Calculated properties

r2SCAN+rVV10 gives Mo substituting for Ge in L12 Ni3Ge (Pm-3m) (1 in 8) a substitution energy of 1.25 eV.

HSE06 predicts that Al substituting for Mg (Al(Mg)) (8-fold site) in tetragonal Mg₄Sc₅Au (P4/mmm) (1 in every 16 substituted) (remark: doubtful: it includes the strain energy of another functional's geometry) has a substitution energy of -1.11 eV.

r2SCAN+SOC gives Y substituting for Ru (Y(Ru)) in orthorhombic RuB₂ (1 in every 8 substituted) (remark: doubtful: it includes the strain energy of another functional's geometry) a substitution energy of 3.25 eV.

PBEsol predicts that Ir substituting for Pt (Ir(Pt)) in tetragonal CoPtCu₂ (P4mm) (1 in every 8 substituted) has a substitution energy of 0.53 eV.

LDA gives Bi substituting for As (Bi(As)) in orthorhombic AgAsS (Pnma) (1 in every 8 substituted) (remark: doubtful: it includes the strain energy of another functional's geometry) a substitution energy of 0.20 eV.

r²SCAN gives Sb substituting for Ag (Sb(Ag)) in delafossite AgGaO₂ (R-3m) (1 in every 7 substituted) a substitution energy of 0.51 eV.

r2SCAN+rVV10 gives Mn substituting for Lu (Mn(Lu)) in M-type LuTaO₄ (1 in every 4 substituted) a substitution energy of 6.29 eV.

optPBE-vdW predicts that Au substituting for Pd (Au(Pd)) (site 1 of 2) in TiAl3-type Pd₃In (I4/mmm) (1 in every 24 substituted) (remark: doubtful: it includes the strain energy of another functional's geometry) has a substitution energy of 0.07 eV.